Computed values

Task: estimate the GGA-PBEsol result for Pb₃Sn₂TiO₉ (lead tin titanium oxide) (Pm) (+1.6% biaxial strain parallel to (001)).
Answer: calculated minimum vertical band gap 1.723 eV

Q: What does GW (G0W0 from PBE) give for ordered InGa₀.₅Al₀.₅O₃ (P-6m2) (-0.75% biaxial strain parallel to (0001))?
A: The calculated minimum vertical band gap is 3.872 eV.

Q: What does HSE06@PBE give for In₂BSbAs₂ (Imm2) (-2.25% biaxial strain parallel to (001))?
A: The calculated minimum vertical band gap is 0.809 eV.

Task: estimate the GGA-PBEsol result for ordered Sc₀.₅In₀.₅N (C2/m).
Answer: calculated minimum vertical band gap 1.401 eV

Experiment gives AlSb (zincblende, F-43m) a smallest direct gap of 2.3 eV (295 K, critical point E0, electroreflectance).
Task: estimate the GW (G0W0 from PBE) result for wurtzite aluminium antimonide (P6₃mc).
Answer: calculated minimum vertical band gap 1.703 eV

Experiment gives unstrained WO3 (P21/c) a smallest direct gap of 3.5 eV (direct optical gap, photoelectrochemical).
Q: What does HSE06@PBE give for α-tungstia (P4/nmm) (+1.5% (001) biaxial strain, out-of-plane dimension fixed)?
A: The calculated minimum vertical band gap is 2.160 eV.

Q: What does HSE06@PBE give for Zr3GeO8 (I-42m)?
A: The calculated minimum vertical band gap is 6.125 eV.

Q: What does PBE0@PBE give for GaAlB2N4 (P-6m2)?
A: The calculated minimum vertical band gap is 4.521 eV.

Task: estimate the HSE06@PBE result for Na4BrCl3 (Pm-3m) (+4.5% biaxial strain in the (001) plane, other dimensions held).
Answer: calculated minimum vertical band gap 5.799 eV

Q: What does HSE06@PBE give for ordered Si₀.₅Ge₀.₅ (P2₁)?
A: The calculated minimum vertical band gap is 1.166 eV.

Q: What does HSE03 give for MgCd4O5 (Cm) (+2% uniaxial strain along [010], other dimensions held)?
A: The calculated minimum vertical band gap is 1.290 eV.

Task: estimate the GGA-PBE result for NbCoPb (F-43m) (+4.5% biaxial strain in the (110) plane).
Answer: calculated minimum vertical band gap 0.563 eV